Crystal & Symmetry & Case & Functional & Adsorption energy of whole H2 in RPBE [eV] \\
\hline
NiPtSi2 & P21/m & (111) surface & RPBE & -0.22 \\
Cu3TiTe4 & P-43m & (100) surface & RPBE & -0.25 \\